Calculated properties

Sn₂CuAu (P3m1, no. 156), (0001) in-plane biaxial strain of -3.6% by DFT (PBEsol) → mean density of states in a window of roughly ±0.4 eV centred on E_F 0.336 states/eV per atom, half-trace of the in-plane stress tensor (compression negative) -6.325 GPa
RuTiO₄ (P4̄2₁m, no. 113), (100) in-plane biaxial strain of -0.5% by TPSS → mean density of states in a window of roughly ±0.4 eV centred on E_F 0.496 states/eV per atom
VHfO₄ (Pmc2₁, no. 26), +0.5% [001] uniaxial strain by DFT (r2SCAN) → mean density of states in a window of roughly ±0.4 eV centred on E_F 0.140 states/eV per atom, spin polarization near the Fermi level 98.18 %, largest atomic spin magnetic moment 1.060 μ_B
NbTa₆C₇ (Immm, no. 71) by DFT-LDA → mean density of states in a window of roughly ±0.4 eV centred on E_F 0.322 states/eV per atom
Si2CGe (Cm), +2% uniaxial strain along [100] by DFT (PBE) → mean density of states in a window of roughly ±0.4 eV centred on E_F 0.190 states/eV per atom, strain energy 3.177 meV/atom, uniaxial stress σ (positive in tension) 3.429 GPa
WRe3O12 (Pm), on the lattice of WMo3O12 by rVV10 (remark: doubtful) → mean density of states in a window of roughly ±0.4 eV centred on E_F 0.323 states/eV per atom
MoW₂NbS₈ (Pmm2, no. 25), (010) in-plane biaxial strain of +1% by PBE+D3(BJ) → mean density of states in a window of roughly ±0.4 eV centred on E_F 0.225 states/eV per atom, strain energy 2.915 meV/atom, half-trace of the in-plane stress tensor (compression negative) 2.675 GPa
Sn₃Fe₁₃ (Pm3̄m, no. 221), pressure: 2.5 GPa by DFT (PBE) → mean density of states in a window of roughly ±0.4 eV centred on E_F 0.889 states/eV per atom, spin polarization near the Fermi level -21.30 %, largest atomic spin magnetic moment 2.533 μ_B
Na₇Pt₄Sb (R3, no. 146) by WC → mean density of states in a window of roughly ±0.4 eV centred on E_F 0.321 states/eV per atom
MoReTi₂S₈ (P3m1, no. 156) by DFT (PBEsol) (remark: doubtful) → mean density of states in a window of roughly ±0.4 eV centred on E_F 0.350 states/eV per atom
CrMo₆WN₈ (Pm, no. 6), (001) in-plane biaxial strain of +2% by DFT (PBEsol) → mean density of states in a window of roughly ±0.4 eV centred on E_F 0.474 states/eV per atom
In₆PAs₃Sb₂ (Cm, no. 8) by r2SCAN+D3(BJ)-ATM → mean density of states in a window of roughly ±0.4 eV centred on E_F 0.328 states/eV per atom
VHfSe₄ (P3̄m1, no. 164), (0001) in-plane biaxial strain of +2% by DFT (PBE) → mean density of states in a window of roughly ±0.4 eV centred on E_F 0.466 states/eV per atom, spin polarization near the Fermi level 70.15 %, largest atomic spin magnetic moment 1.644 μ_B
Ga₆N₅P (P3m1, no. 156) by DFT (PBE) → mean density of states in a window of roughly ±0.4 eV centred on E_F 0.044 states/eV per atom
W₂VTa₃N₆ (Pmm2, no. 25), (001) in-plane biaxial strain of +3% by LAK → mean density of states in a window of roughly ±0.4 eV centred on E_F 0.351 states/eV per atom
Ta₂ZrHfTe₈ (P2/m, no. 10), +2.4% [010] uniaxial strain by DFT-LDA → mean density of states in a window of roughly ±0.4 eV centred on E_F 0.486 states/eV per atom
Cu8SbAs3 (Amm2) by DFT-LDA → mean density of states in a window of roughly ±0.4 eV centred on E_F 0.317 states/eV per atom
W₇TaN₈ (Fmm2, no. 42) by DFT (PBEsol) → mean density of states in a window of roughly ±0.4 eV centred on E_F 0.468 states/eV per atom
TaBiP2O10 (Pm) by DFT (r2SCAN) (remark: doubtful) → mean density of states in a window of roughly ±0.4 eV centred on E_F 0.346 states/eV per atom
Ca2FeSbO6 (P21/m), at 3 GPa by DFT (PBE) (remark: not the ground state) → mean density of states in a window of roughly ±0.4 eV centred on E_F 0.202 states/eV per atom, spin polarization near the Fermi level -50.40 %, largest atomic spin magnetic moment 3.669 μ_B
Li3Ag3F5Br (P3m1) by DFT-LDA → mean density of states in a window of roughly ±0.4 eV centred on E_F 0.091 states/eV per atom
Pt₂Ta₂SSe₇ (Pm, no. 6), (001) in-plane biaxial strain of +2.25% by optB88-vdW → mean density of states in a window of roughly ±0.4 eV centred on E_F 0.364 states/eV per atom
Ni₃IrSi₈ (Cmmm, no. 65) by DFT (PBE) → mean density of states in a window of roughly ±0.4 eV centred on E_F 0.258 states/eV per atom
ζ-Fe2N-type tungsten hemicarbide by DFT (r2SCAN) → mean density of states in a window of roughly ±0.4 eV centred on E_F 0.456 states/eV per atom
WHfC₂ (P3m1, no. 156) by DFT (r2SCAN) → mean density of states in a window of roughly ±0.4 eV centred on E_F 0.296 states/eV per atom
EuCo2Al9 (P6/mmm) by DFT (PBE) (remark: doubtful) → mean density of states in a window of roughly ±0.4 eV centred on E_F 0.491 states/eV per atom, spin polarization near the Fermi level 55.74 %
ReMo₂NbS₈ (P6̄m2, no. 187), (0001) in-plane biaxial strain of +0.8% by PBE+D3(BJ) → mean density of states in a window of roughly ±0.4 eV centred on E_F 0.386 states/eV per atom, spin polarization near the Fermi level 9.26 %, strain energy 1.250 meV/atom, half-trace of the in-plane stress tensor (compression negative) 1.780 GPa
Hf₃NbO₈ (P2/m, no. 10), +2% [010] uniaxial strain by DFT (r2SCAN) (remark: doubtful) → mean density of states in a window of roughly ±0.4 eV centred on E_F 0.258 states/eV per atom
Mo₄Cu₄NaK₃N₈ (I4̄m2, no. 119), pressure: 6 GPa by DFT (PBE) → mean density of states in a window of roughly ±0.4 eV centred on E_F 0.521 states/eV per atom
GeSi₇C₇Sn (P3m1, no. 156) by GFN1-xTB (tight binding) → mean density of states in a window of roughly ±0.4 eV centred on E_F 0.052 states/eV per atom
Te (C2/m) by rev-vdW-DF2 → mean density of states in a window of roughly ±0.4 eV centred on E_F 0.571 states/eV per atom, ΔE relative to Pm3̄m 1.36 meV/atom
ZnW₆SiSe₆ (P6̄, no. 174), +1.5% [0001] uniaxial strain by DFT (PBE) → mean density of states in a window of roughly ±0.4 eV centred on E_F 0.317 states/eV per atom, strain energy 3.337 meV/atom, uniaxial stress σ (positive in tension) 3.816 GPa